DFT results

Task: estimate the r2SCAN result for Pb3Ta2Se3 (P-6m2) (spin-unpolarized).
Answer: ρ_calc 10.28 g/cm³, cohesive energy (E_coh) 4.50 eV/atom and Fermi-level density of states 0.45 per eV per atom

Task: estimate the r2SCAN result for Y2Fe9S8 (C2/m).
Answer: ρ_calc 4.92 g/cm³, E_hull (compound itself excluded from the hull) 211 meV atom⁻¹, cohesive energy (E_coh) 4.60 eV/atom and Fermi-level density of states 0.24 per eV per atom

Task: estimate the r2SCAN result for BaSrCuNbO6 (F-43m).
Answer: ρ_calc 6.26 g/cm³, E_hull (compound itself excluded from the hull) 50 meV atom⁻¹ and cohesive energy (E_coh) 5.66 eV/atom

Q: What does r2SCAN give for LuAlF6 (Imma)?
A: The ρ_calc is 3.55 g/cm³, the E_hull (compound itself excluded from the hull) is 62 meV atom⁻¹ and the cohesive energy (E_coh) is 5.72 eV/atom.

Task: estimate the r2SCAN result for Cu3AgZn4 (Im-3m).
Answer: ρ_calc 8.75 g/cm³, E_hull (compound itself excluded from the hull) 57 meV atom⁻¹, cohesive energy (E_coh) 2.60 eV/atom and Fermi-level density of states 0.23 per eV per atom

Task: estimate the PBE result for Ta3OsCu2Si3 (Amm2).
Answer: ρ_calc 12.01 g/cm³, E_hull (compound itself excluded from the hull) 114 meV atom⁻¹, cohesive energy (E_coh) 6.30 eV/atom and Fermi-level density of states 0.70 per eV per atom

Q: What does r2SCAN give for KB5C (P4mm)?
A: The ρ_calc is 2.49 g/cm³, the E_hull (compound itself excluded from the hull) is -91 meV atom⁻¹ and the cohesive energy (E_coh) is 5.83 eV/atom.

Task: estimate the r2SCAN+D4 result for P4S13 (P1).
Answer: ρ_calc 1.86 g/cm³ and E_hull (compound itself excluded from the hull) 97 meV atom⁻¹

Task: estimate the PBE result for TiNiB2 (Pnma).
Answer: ρ_calc 5.74 g/cm³, E_hull (compound itself excluded from the hull) 118 meV atom⁻¹, cohesive energy (E_coh) 6.35 eV/atom and Fermi-level density of states 0.50 per eV per atom

Task: estimate the PBEsol result for Cd2(CN2)F2 (P2/m).
Answer: ρ_calc 5.06 g/cm³

Task: estimate the r2SCAN result for RbNa(NO3)2 (C2).
Answer: ρ_calc 2.54 g/cm³ and E_hull (compound itself excluded from the hull) 18 meV atom⁻¹

Q: What does r2SCAN give for KCo3Ru4O12 (Im-3)?
A: The ρ_calc is 6.60 g/cm³, the E_hull (compound itself excluded from the hull) is 53 meV atom⁻¹, the cohesive energy (E_coh) is 4.96 eV/atom and the Fermi-level density of states is 0.20 per eV per atom.

Task: estimate the r2SCAN result for W3Fe3C (Fd-3m).
Answer: ρ_calc 13.92 g/cm³, E_hull (compound itself excluded from the hull) 91 meV atom⁻¹, cohesive energy (E_coh) 6.46 eV/atom and Fermi-level density of states 0.70 per eV per atom

Q: What does r2SCAN give for K2SrP4O12 (I-4)?
A: The ρ_calc is 2.84 g/cm³, the E_hull (compound itself excluded from the hull) is -13 meV atom⁻¹ and the cohesive energy (E_coh) is 5.29 eV/atom.
In the lab, it shows a density of 2.838 g/cm³ (tetragonal, X-ray diffraction).

Task: estimate the r2SCAN result for MgVB4 (Immm) (spin-unpolarized).
Answer: ρ_calc 3.88 g/cm³, cohesive energy (E_coh) 5.63 eV/atom and Fermi-level density of states 0.26 per eV per atom

Task: estimate the r2SCAN+U result for Fe2Sb2O7 (Fd-3m).
Answer: ρ_calc 6.02 g/cm³ and E_hull (compound itself excluded from the hull) 122 meV atom⁻¹